Calculated properties

crystal, symmetry, system, theory, remark, substitution energy [eV]
trigonal InAl5N3P3, P3m1, "carbon on the nitrogen site (site 1 of 3), 1 in 12", PBEsol, doubtful, 1.82
hexagonal ordered Hf2Se0.5S0.5, P-6m2, "titanium on the hafnium site (3-fold site), 1 in 16", SevenNet-l3i5 (machine-learned potential), -, 0.20
orthorhombic YTiNO2, I2_12_12_1, "carbon on the nitrogen site, 1 in 8", PBEsol, -, 4.43
monoclinic InAl4PAs4, Cm, "selenium on the phosphorus site, 1 in 5", HSE06, doubtful: it includes the strain energy of another functional's geometry, 0.83